Computed values

When Re on Si's site in α-quartz SiO2 (space group P3221) (charge -1, spin 2, about C2 symmetry, nucleus: Si with 4 O at 1.57 to 1.63 Å, 3.31 Å from the atom with the most spin, mean of 2 alike) is calculated with r2SCAN on HSE06 geometries (remark: the ground state is unsure; the isotropic part lacks core polarization), the ²⁹Si isotropic hf coupling (Axx + Ayy + Azz)/3 is -8.69 MHz and the anisotropic ²⁹Si hyperfine constant b (A∥ = a + 2b) is -0.68 MHz.